Simulation summary

Formula & Space group & Functional & Computed smallest direct gap [eV] \\
\hline
GeZr2C3 & P3m1 & HSE06 & 1.431 \\